First-principles data

- clean W(110), HfCl4 adsorbed on a full inhibitor layer of phenol (bound by phenol → C6H5O* + ½ H2; 2.7 per nm²), lateral cell area: 1.48 nm²: r2SCAN+rVV10 (remark: not checked against measurements) adsorption energy of the intact molecule, negative when bound -0.82 eV